Computed values

Crystal; Space group; System; Theory; Remark; Largest single-site spin moment (m_max) [μ_B]
NiO; -; sheet, -1.5% biaxial strain in its plane; HSE03; doubtful: the cells may be in different spin or electronic states, so their differences needn't come from the stated change; 0.000
Ho2O2Te (holmium oxytelluride); P-3m1, #164; on the lattice of Ho2O2Se; DFT (PBE); -; 3.764